Calculations on (1-ethyl-1,4-cyclohexadiene)(ethylbenzene)ruthenium adsorbed on bare W(110) (1.13 nm² cell, gas at 10 Pa) with transition-state theory on optB88-vdW//r2SCAN+rVV10 (remark: not checked against measurements; crowded by its periodic images; the adsorbed molecule has a nearly broken bond) yield a log10 of the fractional coverage of physisorbed or chemisorbed intact molecules in equilibrium with the gas at 250 °C, not counting reactions of 0.0.
With transition-state theory on r2SCAN+rVV10, we obtain for (cyclopentadienyl)tris(dimethylamido)hafnium adsorbed on a full inhibitor layer of trimethoxy(propyl)silane (bound by Si(nPr)(OMe)3 → SiC6H15O3* + ½ H2; 1.9 per nm²), less one molecule per cell, on bare Ru(0001) slab (supercell area 1.57 nm², p_gas = 10 Pa) (remark: not checked against measurements; with estimated vibrations) a log10 of the fractional coverage of physisorbed or chemisorbed intact molecules in equilibrium with the gas at 250 °C, not counting reactions of -0.1.
Calculations on HfCl4 adsorbed on a full inhibitor layer of aniline (bound by aniline → C6H6N* + H*; 1.4 per nm²) on dried amorphous SiO2, with strained, exposed Si and 1.4 free OH per nm² (1.45 nm² cell, gas at 10 Pa) with transition-state theory on optB88-vdW//r2SCAN+rVV10 (remark: not checked against measurements; one patch of a glass that a learned potential made; the slab has a lower form; with estimated vibrations) yield a log10 of the fractional coverage of physisorbed or chemisorbed intact molecules in equilibrium with the gas at 250 °C, not counting reactions of -2.5.
Calculations on MoO2Br2 adsorbed on a full inhibitor layer of (dimethylamino)trimethylsilane (bound by SiMe3(NMe2) + H* → SiC3H9* + C2H7N; 2.7 per nm²), less one molecule per cell, on a-Al₂O₃ (7.2 OH/nm²) (supercell area 1.11 nm², p_gas = 10 Pa) with transition-state theory on optB88-vdW//r2SCAN+rVV10 (remark: not checked against measurements; one patch of a glass that a learned potential made; the slab has a lower form; with estimated vibrations) yield a log10 of the fractional coverage of physisorbed or chemisorbed intact molecules in equilibrium with the gas at 400 °C, not counting reactions of -2.4.
With transition-state theory on HSE06-D3(BJ)//r2SCAN+rVV10, we obtain for tricarbonyl(1,3-cyclohexadiene)ruthenium adsorbed on a full inhibitor layer of acetic acid (bound by AcOH + NH2* → C2H3O2* + NH3; 4.3 per nm²), less one molecule per cell, on a-Si₃N₄ with 4.3 NH₂/nm² and 4.3 NH/nm² (supercell area 1.16 nm², p_gas = 10 Pa) (remark: not checked against measurements; one patch of a glass that a learned potential made; the slab has a lower form; with estimated vibrations) a log10 of the fractional coverage of physisorbed or chemisorbed intact molecules in equilibrium with the gas at 250 °C, not counting reactions of -7.7.
Calculations on MoF6 adsorbed on bare (001) face of TiSi₂ in the C54 structure (Strukturbericht notation) (supercell area 1.57 nm², p_gas = 10 Pa) with transition-state theory on r2SCAN+rVV10 (remark: not checked against measurements; a lower, reacted state exists; includes a rearrangement of the surface; the adsorbed molecule has a nearly broken bond; the slab has a lower form) yield a log10 of the fractional coverage of physisorbed or chemisorbed intact molecules in equilibrium with the gas at 250 °C, not counting reactions of 0.0.
With transition-state theory on rev-vdW-DF2//r2SCAN+rVV10, we obtain for tricarbonyl(1,3-cyclohexadiene)ruthenium adsorbed on a-Ta₂O₅ (4.7 OH/nm²) (supercell area 1.27 nm², p_gas = 10 Pa) (remark: not checked against measurements; one patch of a glass that a learned potential made; the slab has a lower form) a log10 of the fractional coverage of physisorbed or chemisorbed intact molecules in equilibrium with the gas at 250 °C, not counting reactions of -6.1.
With transition-state theory on rev-vdW-DF2//r2SCAN+rVV10, we obtain for H2O adsorbed on a full inhibitor layer of butanal (bound by butanal → C4H7O* + ½ H2; 5.9 per nm²) on bare Mo(110) slab (supercell area 1.54 nm², p_gas = 10 Pa) (remark: r2SCAN+rVV10 missed its lab check on layers' densities and losses; the reference surface relaxed to a lower form) a log10 of the fractional coverage of physisorbed or chemisorbed intact molecules in equilibrium with the gas at 250 °C, not counting reactions of -10.5.
Calculations on tricarbonyl(trimethylenemethane)ruthenium adsorbed on a full inhibitor layer of butanethiol (bound by BuSH → C4H9S* + ½ H2; 5.6 per nm²), less one molecule per cell, on pristine TiN(100) (supercell area 1.78 nm², p_gas = 10 Pa) with transition-state theory on optB88-vdW//r2SCAN+rVV10 (remark: not checked against measurements; the reference layer relaxed to a lower form; with estimated vibrations) yield a log10 of the fractional coverage of physisorbed or chemisorbed intact molecules in equilibrium with the gas at 250 °C, not counting reactions of -8.7.
Calculations on SiH4 adsorbed on a-HfO₂ (6.7 OH/nm²) (supercell area 1.19 nm², p_gas = 10 Pa) with transition-state theory on ωB97M-V//r2SCAN+rVV10 (remark: not checked against measurements; one patch of a glass that a learned potential made) yield a log10 of the fractional coverage of physisorbed or chemisorbed intact molecules in equilibrium with the gas at 250 °C, not counting reactions of -6.4.
Calculations on RuO4 adsorbed on a full inhibitor layer of CF3COOH (bound by CF3COOH → C2O2F3* + ½ H2; 6.1 per nm²), less one molecule per cell, on bare Cu(111) (1.48 nm² cell, gas at 10 Pa) with transition-state theory on rev-vdW-DF2//r2SCAN+rVV10 (remark: not checked against measurements; the inhibitors move aside, over an unknown barrier; with estimated vibrations) yield a log10 of the fractional coverage of physisorbed or chemisorbed intact molecules in equilibrium with the gas at 250 °C, not counting reactions of 0.0.
Calculations on 3-hexyne adsorbed on amorphous MoO3 with 4.1 OH per nm² (a model of molybdenum's native oxide) (1.46 nm² cell, gas at 10 Pa) with transition-state theory on optB88-vdW//r2SCAN+rVV10 (remark: not checked against measurements; one patch of a glass that a learned potential made) yield a log10 of the fractional coverage of physisorbed or chemisorbed intact molecules in equilibrium with the gas at 250 °C, not counting reactions of -6.6.
With transition-state theory on r2SCAN+rVV10, we obtain for aniline adsorbed on Si₀.₅Ge₀.₅(100)-2×1 surface with one hydrogen atom bonded to each end of every dimer (supercell area 1.22 nm², p_gas = 10 Pa) (remark: not checked against measurements; one random arrangement of the alloy) a log10 of the fractional coverage of physisorbed or chemisorbed intact molecules in equilibrium with the gas at 250 °C, not counting reactions of -9.0.